{"formula": "SiO2 on Si(110)", "case": "Si atom (bonded to 3 O at 1.63 to 1.64 Å and 1 Si at 2.55 Å; 1.4 Å from the defect's centre; 4.5 Å into the amorphous SiO2 from the interface) at an O vacancy (charge 0; 5.5 Å into the amorphous SiO2 from the interface) in a stack", "xc": "HSE06 hybrid DFT", "remark": "one small model of the interface", "ground-state intrinsic atomic orbital (IAO) charge on the silicon atom [e]": 1.38}